{"compound": "cubic diindium trioxide", "system": "hafnium-fluorine pair (Hf_In–F_i), charge +1, spin 1/2, on the In site with 6 O at a mean 2.19 Å, about C1 symmetry, nucleus: In with 6 O at 2.11 to 2.34 Å, 2.34 Å from the atom with the most spin", "method": "DD-PBE0 on HSE06 geometries", "remark": "a lower, rearranged state exists; the isotropic part lacks core polarization", "indium-115 isotropic HFC constant [MHz]": -36.4, "b(¹¹⁵In) (A∥ = a + 2b) [MHz]": -1.25}